{"compound": "CdInAlO4", "space_group": "R3m", "system": "(11-20) surface, 5.0 Å film", "method": "PBEsol+D3(BJ)", "EA [eV]": 4.72}
{"compound": "Hf3ZrSeS7", "system": "free-standing 2D crystal", "method": "DFT-PBEsol", "EA [eV]": 5.18}
{"compound": "hexagonal PbFCl(11-20)", "space_group": "P63/mmc", "system": "6.4 Å film", "method": "DFT (LDA)", "EA [eV]": 3.15}
{"compound": "MoO3-II", "space_group": "P21/m", "system": "sheet, 1 layer", "method": "DFT-r2SCAN", "EA [eV]": 6.89, "measured": "MoO3 (Pnma): electron affinity = 6.4 eV"}
{"compound": "W2S3Se", "space_group": "Cm", "system": "sheet, 2 layers", "method": "optB88-vdW", "remark": "doubtful", "EA [eV]": 3.68}
{"compound": "wurtzite GaP", "space_group": "P63mc", "system": "(10-10) surface, 6.7 Å film", "method": "HSE06@PBE", "EA [eV]": 3.48, "measured": "GaP (cubic, F-43m): electron affinity = 3.8 eV"}
{"compound": "CsRbClI", "space_group": "R3m", "system": "(11-20) surface, 10.2 Å film", "method": "LAK", "EA [eV]": 1.48}
{"compound": "pyrite-type ZnSe2", "space_group": "Pa-3", "system": "(110) surface, 9.0 Å film", "method": "DFT-HSE06", "EA [eV]": 3.99}
{"compound": "cubic GaSb(110)", "system": "4.3 Å film", "method": "HSE06@PBE", "EA [eV]": 3.58, "measured": "electron affinity = 4.06 eV (single crystal, (110) face, photoelectric threshold minus gap)"}
{"compound": "SnSb2Te4", "system": "free-standing 2D crystal", "method": "optB88-vdW", "EA [eV]": 4.43}
{"compound": "galena (PbS)", "system": "(110) surface plane, 14.6 Å film", "method": "DFT-r2SCAN", "EA [eV]": 4.04, "measured": "PbS (Fm-3m): electron affinity = 4.6 eV (300 K)"}
{"compound": "chalcopyrite ZnSnAs2", "space_group": "I-42d", "system": "(110) surface, 4.1 Å film", "method": "DFT-PBEsol", "EA [eV]": 4.27}